DFT results

1. amorphous 2:3:1 indium-gallium-zinc oxide, O atom (of those within 4 Å) whose 1s level changes most at an O vacancy (charge 0): LAK on r²SCAN geometries (remark: such values missed their lab check; a learned potential made the glass; some sites may ionize in a larger cell; some sites include a lasting rearrangement of the glass) average magnitude of C_Q = e²qQ/h for ¹⁷O over the 3 sites with a bonding environment of 3 In and 1 Zn 2.37 MHz, average magnitude of C_Q = e²qQ/h for ¹⁷O over the 5 sites with a bonding environment of 1 In and 2 Ga 4.76 MHz, mean abs(C_Q) of ¹⁷O over 4 sites coordinated by 1 In, 1 Ga and 1 Zn 3.80 MHz
2. amorphous 4:2:3 indium-gallium-zinc oxide, O atom (of those within 4 Å) whose 1s level changes most at an O vacancy holding one H (charge -1; with two electrons trapped on metals): LAK on r²SCAN geometries (remark: such values missed their lab check; a learned potential made the glass; most sites may ionize in a larger cell; some sites include a lasting rearrangement of the glass; most sites are probably less stable than at charge +1) mean abs(C_Q) of ¹⁷O over 3 sites coordinated by 1 In, 1 Ga and 1 Zn 4.49 MHz
3. a-InGaZnO4 at a low density of 4.75 g/cm³, O atom (of those within 4 Å) whose 1s level changes most at an O vacancy (charge +2): r2SCAN (remark: such values missed their lab check; a learned potential made the glass; some sites aren't minima in HSE06; some sites include a lasting rearrangement of the glass) average magnitude of C_Q = e²qQ/h for ¹⁷O over the 6 sites with a bonding environment of 1 In and 2 Ga 5.08 MHz
4. amorphous In-Ga oxide (In:Ga = 1:1), O atom (of those within 4 Å) whose 1s level changes most at an O vacancy holding two H (charge 0): LAK on r²SCAN geometries (remark: such values missed their lab check; a learned potential made the glass; some sites include a lasting rearrangement of the glass) absolute value of C_Q(¹⁷O), averaged over 8 sites 3.57 MHz, smallest magnitude of C_Q = e²qQ/h for ¹⁷O among 8 sites 1.72 MHz, maximum magnitude of the ¹⁷O quadrupolar coupling constant C_Q over 8 sites 5.54 MHz, ¹⁷O C_Q magnitude std. dev. (1σ, 8 sites) 1.20 MHz